bare (0001) surface of α-Al2O3, surface Al atom (bonded to 3 O, and to O of the adsorbate; 0.4 Å above the adsorbate-free surface's top heavy atom) beside adsorbed atomic O, coverage 0.73 per nm² by r²SCAN ΔSCF on r²SCAN+rVV10 geometries -> core-level Al 2p3/2 binding-energy shift (relative to the substrate's own line) 0.26 eV, initial-state part of the Al 2p3/2 shift (relative to the substrate's own line) -0.24 eV, final-state (screening) part of the Al 2p3/2 shift (relative to the substrate's own line) 0.50 eV